Simulation summary

Task: estimate the HSE06-D3(BJ)//r2SCAN+rVV10 result for the reaction Cu(N2H4)* + N2H4(g) → Cu(N2H4)2* at a top Cu atom (originally bonded to 3 Cl) on CuCl(110) (1.60 nm² cell) (remark: not checked against measurements; the whole slab distorted, so it may not be the real surface).
Answer: reaction energy of the ligand's uptake -1.10 eV

Task: estimate the HSE06-D3(BJ)//r2SCAN+rVV10 result for the reaction Ti* + CF3COOH(g) → Ti(CF3COO)* + H* (on O) at a top Ti atom (originally bonded to 5 O) on bare anatase TiO2(101) (1.55 nm² cell) (remark: not checked against measurements).
Answer: reaction energy of the ligand's uptake -1.41 eV

Task: estimate the ωB97M-V//r2SCAN+rVV10 result for the reaction Zr* + CO(g) → Zr(CO)* at a top Zr atom (originally bonded to 6 F) on ZrF4 in the amorphous phase (in-plane supercell area: 1.39 nm2) (remark: not checked against measurements; one site of one small amorphous model).
Answer: reaction energy of the ligand's uptake -0.31 eV

Q: What does rev-vdW-DF2//r2SCAN+rVV10 give for the reaction Sn(OCH3)2* + F* + CH3OH(g) → Sn(OCH3)3* + HF(g) at a top Sn atom (originally bonded to 6 F) on SnF4(001) (1.65 nm² cell) (remark: not checked against measurements)?
A: The reaction energy of the ligand's uptake is 0.09 eV.